At the r²SCAN with HSE06 band edges level, a N_O center in Ba3Y2O6 in I4/mmm (Wyckoff 4e, x = 0, y = 0, z = 0.3) (remark: further charges may be stable) shows a number of unpaired electrons per defect of charge +3 of 2, a number of unpaired electrons per defect of charge +2 of 1, a number of unpaired electrons per defect of charge 0 of 1 and a number of unpaired electrons per defect of charge -1 of 0.00.

According to r2SCAN, In and Mg on each other's sites in Mg5In2 in Ibam (charge: 0) has a formation energy of a close antisite pair of 0.80 eV.

At the r²SCAN+rVV10 level, Nb3SBr4Cl3 in P3m1 shows a heat of formation of -1.40 eV per atom.

At the r²SCAN with HSE06 band edges level, a Vac_N center in α-Ge3N4 (6c position, (x, y, z) = (0.0, 0.68, 0.04)) (remark: further charges may be stable) shows a ZPL (e⁻ capture at q = +1) of 1.94 eV, a lattice reorganization energy λ (e⁻ capture, initial q = +1) of 0.70 eV, a mean energy of the phonons coupled to electron capture by a center of charge +1 of 65 meV, a lower bound on the Huang–Rhys factor S for electron capture in charge state +1 of 10.7, a classical barrier height Eb for radiationless electron capture at defect charge +1 of 0.55 eV and a free-to-bound emission peak (radiative electron capture, initial q = +1) of 1.25 eV.